Computed values

crystal, space group, system, theory, E_vac − EF [eV], measured
η2-AlCu, C2/m, "(100) surface, 10.9 Å film", r2SCAN meta-GGA, 4.07, -
fcc nickel, -, "(111) surface plane, 6.0-Å-thick slab", DFT (PBEsol), 5.20, "work function 5.22 eV (fcc, single crystal, (111) face, thermionic emission)"
PdTeSe, P3m1, "(11-20) surface, 5.8 Å film", DFT (PBE), 4.90, -
orthorhombic MoTi, Cmmm, "(010) surface plane, 21.0-Å-thick slab", RPBE, 4.46, -